tetragonal CsAuBr3 perovskite [I4/mmm], (100) surface, 7.6 Å film / DFT-PBEsol / electron affinity: 5.02 eV
Y2MgTe4(110) [C2/m, No. 12], slab thickness = 12.2 Å / optB86b-vdW / electron affinity: 4.02 eV